[revTPSS] CaGe3Te4 in No. 6 (remark: doubtful: it includes the strain energy of another functional's geometry): formation enthalpy = -0.48 eV/atom
[HSE] RbBrF2 in R-3m: formation enthalpy = -1.83 eV/atom
[r2SCAN+rVV10] HfCrN in P4/nmm: formation enthalpy = -1.20 eV/atom
[DFT-LDA] Al4Co4TaTi3 in No. 25 (remark: doubtful: it includes the strain energy of another functional's geometry): formation enthalpy = -0.30 eV/atom
[SCAN] ScAuGa in P-62m (remark: doubtful: it includes the strain energy of another functional's geometry): formation enthalpy = -0.99 eV/atom
[optB88-vdW] TlTiBr6 in No. 148: formation enthalpy = -1.34 eV/atom
[PET-OMat-S (machine-learned potential)] Y4Ag2ZnGa in R-3m: formation enthalpy = -0.42 eV/atom
[HSE] Hf3Sn2 in P4/mbm: formation enthalpy = -0.39 eV/atom